Calculated properties

I<sub>6</sub>K<sub>2</sub>RbSc (R3, no. 146); SevenNet-l3i5 (machine-learned potential); shear modulus (Hill average): 2.09 GPa; Young's modulus (Hill average): 5.72 GPa; elastic constant C11: 9.73 GPa; elastic constant C12: 6.37 GPa; elastic constant C13: 5.92 GPa; elastic constant C33: 8.21 GPa
Al<sub>4</sub>TaTi<sub>2</sub> (I4/mmm, no. 139); PET-MAD-S 1.6 (machine-learned potential); shear modulus (Hill average): 77.08 GPa; Young's modulus (Hill average): 190.2 GPa; elastic constant C11: 221.4 GPa; elastic constant C12: 96.18 GPa; elastic constant C13: 71.51 GPa; elastic constant C33: 168.1 GPa
TlAl3P4 (P3m1); GFN1-xTB (tight binding); shear modulus (Hill average): 29.91 GPa; Young's modulus (Hill average): 76.86 GPa; elastic constant C11: 100.3 GPa; elastic constant C12: 40.71 GPa; elastic constant C13: 32.17 GPa; elastic constant C33: 126.6 GPa
Cd<sub>4</sub>MnSe<sub>2</sub>Te<sub>3</sub> (Imm2, no. 44); PBEsol (remark: not the ground state); shear modulus (Hill average): 13.71 GPa; Young's modulus (Hill average): 37.40 GPa; largest spin moment on one atom: 4.331 μB; Poisson's ratio (Hill average): 0.364; longitudinal speed of sound in a polycrystal: 3.375 km/s; transverse speed of sound in a polycrystal: 1.560 km/s
GaInSSe (P6<sub>3</sub>mc, no. 186); MACE-MPA-0+D3(BJ) (machine-learned potential); shear modulus (Hill average): 16.48 GPa; Young's modulus (Hill average): 41.48 GPa; elastic constant C11: 72.93 GPa; elastic constant C12: 28.34 GPa; elastic constant C13: 9.06 GPa; elastic constant C33: 39.11 GPa
GaLaN<sub>5</sub>Sc<sub>3</sub> (R3m, no. 160); PBEsol; shear modulus (Hill average): 78.78 GPa; Young's modulus (Hill average): 206.9 GPa; elastic constant C11: 303.0 GPa; elastic constant C12: 128.6 GPa; elastic constant C13: 104.0 GPa; elastic constant C33: 383.9 GPa
AlCo<sub>10</sub>Ti (Imm2, no. 44); PET-OMat-S (machine-learned potential); shear modulus (Hill average): 72.00 GPa; Young's modulus (Hill average): 189.2 GPa; highest zone-centre vibration of the computed cell: 344.5 cm⁻¹; energy of mixing from Co5Al and Co5Ti in the P-62m structure: 2.245 meV/atom; Poisson's ratio (Hill average): 0.314; longitudinal speed of sound in a polycrystal: 5.703 km/s
Al<sub>4</sub>AsP<sub>2</sub>Sb (R3m, no. 160); PET-OMAD-S (machine-learned potential); shear modulus (Hill average): 33.30 GPa; Young's modulus (Hill average): 85.97 GPa; elastic constant C11: 114.4 GPa; elastic constant C12: 47.90 GPa; elastic constant C13: 39.03 GPa; elastic constant C33: 135.8 GPa
Ag<sub>2</sub>Ti (P6/mmm, no. 191); MACE-MPA-0 (machine-learned potential); shear modulus (Hill average): 30.57 GPa; Young's modulus (Hill average): 82.24 GPa; elastic constant C11: 150.0 GPa; elastic constant C12: 73.55 GPa; elastic constant C13: 43.65 GPa; elastic constant C33: 174.0 GPa
BaCaTe2 (R-3m); PET-OMAD-S (machine-learned potential); shear modulus (Hill average): 19.75 GPa; Young's modulus (Hill average): 49.60 GPa; elastic constant C11: 57.37 GPa; elastic constant C12: 18.21 GPa; elastic constant C13: 24.60 GPa; elastic constant C33: 54.57 GPa
BeGe<sub>2</sub>MgSb<sub>4</sub> (I-4, no. 82); MACE-MPA-0 (machine-learned potential); shear modulus (Hill average): 14.79 GPa; Young's modulus (Hill average): 40.54 GPa; elastic constant C11: 61.68 GPa; elastic constant C12: 45.76 GPa; elastic constant C13: 46.86 GPa; elastic constant C33: 70.66 GPa
AlCsSi (P6<sub>3</sub>/mmc, no. 194); PBEsol; shear modulus (Hill average): 21.88 GPa; Young's modulus (Hill average): 53.61 GPa; elastic constant C11: 92.17 GPa; elastic constant C12: 30.18 GPa; elastic constant C13: 4.64 GPa; elastic constant C33: 50.83 GPa
GeSiZr<sub>4</sub> (I422, no. 97); PET-OMat-S (machine-learned potential); shear modulus (Hill average): 86.15 GPa; Young's modulus (Hill average): 209.2 GPa; elastic constant C11: 221.4 GPa; elastic constant C12: 66.32 GPa; elastic constant C13: 74.90 GPa; elastic constant C33: 223.1 GPa
LuBiV2O8 (I-4); PET-OMat-S (machine-learned potential); shear modulus (Hill average): 52.27 GPa; Young's modulus (Hill average): 139.2 GPa; elastic constant C11: 226.7 GPa; elastic constant C12: 117.4 GPa; elastic constant C13: 94.92 GPa; elastic constant C33: 186.9 GPa
N<sub>2</sub>SeTeZr<sub>4</sub> (P-6m2, no. 187); MACE-MPA-0 (machine-learned potential); shear modulus (Hill average): 78.00 GPa; Young's modulus (Hill average): 201.2 GPa; elastic constant C11: 245.0 GPa; elastic constant C12: 100.8 GPa; elastic constant C13: 120.4 GPa; elastic constant C33: 264.9 GPa
LiInS<sub>2</sub> (lithium indium disulfide) (R-3m, no. 166); MACE-MPA-0+D3(BJ) (machine-learned potential); shear modulus (Hill average): 42.12 GPa; Young's modulus (Hill average): 104.2 GPa; elastic constant C11: 143.6 GPa; elastic constant C12: 47.12 GPa; elastic constant C13: 32.80 GPa; elastic constant C33: 96.15 GPa